amorphous SiB3.5C5.5 (mass density 2.907 g cm⁻³) by r2SCAN+rVV10 (remark: a learned potential made the glass) → pressure 9.7 GPa
amorphous SiC:H (31 at.% Si, 38 at.% C and 31 at.% H, mass density 2.325 g cm⁻³) by r2SCAN+rVV10 (remark: a learned potential made the glass) → pressure -2.6 GPa
amorphous silicon-nitrogen-oxygen-hydrogen (62 at.% Si, 7 at.% N, 7 at.% O and 24 at.% H, mass density 2.322 g cm⁻³) by r2SCAN+rVV10 (remark: a learned potential made the glass) → pressure 4.5 GPa
amorphous SiC1.5 (mass density 2.815 g cm⁻³) by r2SCAN+rVV10 (remark: a learned potential made the glass) → pressure -7.2 GPa